Computed values

formula & case & functional & remark & pre-reaction coadsorption energy of the two molecules (negative values indicate binding) [eV] & reaction energy from separated reactants to separated products [eV] & reaction energy from separated reactants to separated products at the most favorable site found [eV] & energy change on forming the adsorbed products from the separated reactants [eV] & energy change on desorption of both gaseous product molecules [eV] \\
\hline
β-Si₃N₄(0001) with NH₂ and NH coverages of 6.0 and 6.0 nm⁻² & etch step (*N)SnF3 + HF(g) + H2O(g) → *NH + H2O(g) + SnF4(g) (HF breaking the last Sn-N back bond, with H2O as the proton's relay; once the site has reacted with 2 HF; Sn in place of the reacting Si atom; the site also has a dative bond to *NH; the site also has a dative bond to *NH2), 1.50 nm² supercell & r²SCAN+rVV10 & not checked against measurements & -1.31 & 1.44 & 1.31 & -1.78 & 3.21 \\